With EAM (force field), we obtain for Ti7CoCu8 in Pmm2 a bulk modulus of 106 GPa. With HSE, we obtain for Pb2CdS2Se in C2 a volume of 25 Å³/atom.